With DD-PBE0 on HSE06 geometries, we obtain for the Fe-S pair (Fe_Ga–S_O) in β-Ga2O3 [C2/m, #12] (charge +2, spin 5/2, on the O site with 3 Ga at a mean 1.91 Å and the Ga site with 6 O at a mean 2.00 Å, about C1 symmetry, nucleus: Ga with 4 O at 1.84 to 1.86 Å, 3.37 Å from the atom with the most spin) (remark: the isotropic part lacks core polarization) an A_iso(⁶⁹Ga) of 6.75 MHz and a b(⁶⁹Ga) (axial hf term, A∥ = a + 2b) of 0.85 MHz.
Calculations on InSb (F-43m) with Se on 1.56% of the Sb sites (2.3×10²⁰ cm⁻³) (periodic array of neutral dopants, at the undoped r2SCAN+rVV10 lattice, no spin-orbit coupling) with LAK on r²SCAN geometries (remark: the same calculation in HSE06 missed its lab check; the band is ill-defined at some k-points; the Fermi level is uncertain; the sampled k-points may miss some valleys) yield an E_F − E_V of 1.090 eV and a blue shift of the absorption edge of 0.790 eV.
With r2SCAN, we obtain for La at the In position (La_In) in bixbyite In2O3 (C2 site of the In sublattice, net charge +2) (remark: rough, as an atom is too loosely held to be harmonic) a longitudinal force constant Φ_L(La–O) for the 2 O atoms nearest to La of 6.7 eV/Å², a La–O stretching force constant for the 3rd to 4th nearest O atoms of 5.6 eV/Å² and a La–O stretching force constant for the 5th to 6th nearest O atoms of 6.6 eV/Å².
With HSE06 on r²SCAN geometries, we obtain for an In atom (bonded to 5 O; 3.90 Å from the defect) at an O vacancy holding two H (charge 0; as two H on metals; the missing O was bonded to 2 In and 1 Zn; nearest metals Zn at 2.0 Å, In at 2.2 Å, In at 2.5 Å, Zn at 2.7 Å and In at 3.5 Å) in amorphous In-Zn-O with In:Zn = 5:1 (remark: such values missed their lab check, which had only other elements; a learned potential made the glass; includes a lasting rearrangement of the glass) a ¹¹⁵In quadrupole coupling C_Q (eQV_zz/h) of 223 MHz.
With r²SCAN ΔSCF on HSE06+D3(BJ) geometries, we obtain for a Hf atom (bonded to 6 O at 1.93 to 2.41 Å; 2.5 Å from the defect's centre; 6.1 Å into the amorphous HfO2 from the interface) at an O vacancy (charge +2; 4.2 Å into the amorphous HfO2 from the interface) in a stack of amorphous HfO2 on monolayer WS2 (remark: atoms' shifts narrowly missed their lab check; one small model of the interface; the frozen core made Hf's shifts 21% too large in test molecules) a ΔE_B(Hf 4f) referenced to the average line position inside the a-HfO2 layer without the defect of 0.45 eV.
With PBEsol, we obtain for polar orthorhombic Hf0.5Zr0.5O2 (space group 29) with cation-site Sr at 3.12% and compensating O vacancies on 1.56% of the O sublattice ((111)-oriented film at +2% epitaxial strain, biaxial, one Zr16Hf15SrO63 special quasirandom structure, uniform switching through the t-phase) (remark: not checked against measurements; the tetragonal structure is no minimum here, so the path may pass by others) a polarization switching barrier of 32.6 meV per formula unit, a total energy change on polarization reversal with the dopant configuration frozen of 14.4 meV per formula unit and a half the switched polarization along c of 43.2 μC cm⁻².
With TASK on r²SCAN geometries, we obtain for Zn2SnO4 (P4122) with 12.5% Ce substitution for Zn (3.1×10²¹ cm⁻³) (r2SCAN cell dimensions of the dopant-free crystal, periodic neutral dopants on 4-coordinate sites with O ligands, spin-orbit effects excluded) (remark: not checked against measurements) a Fermi level position above the conduction band edge of the undoped host in the rigid-band approximation (RBA) at the same electron count of 1.801 eV and a rigid-band density of states at the Fermi level of the undoped host at the same electron concentration of 3.8e+21 per eV per cm³.
With r2SCAN, we obtain for an O atom (bonded to 3 In and 1 Ga; 3.67 Å from the defect) at an O vacancy with one H 2.1 Å away (charge -1; as H on metal; the missing O was bonded to 3 In and 1 Zn; the metals nearest to the vacant site are Zn at 1.7 Å, In at 1.7 Å, In at 2.1 Å, In at 2.6 Å and Zn at 3.6 Å) in amorphous multicomponent oxide with In, Ga and Zn cations in a mole ratio of 2:1:2 (remark: such values missed their lab check; a learned potential made the glass; it may ionize in a larger cell; metals trap two of the electrons, and in HSE06 such forms are almost never as stable as charge +1) a ¹⁷O NMR quadrupolar coupling parameter C_Q of -1.92 MHz and a quadrupole asymmetry parameter η of 0.73.